According to r2SCAN, Eu2Mg17 (P63/mmc) has a states at the Fermi level per eV per atom of its element (Eu 5d) of 1.06 and a states at the Fermi level per eV per atom of its element (Eu 4f) of 0.40.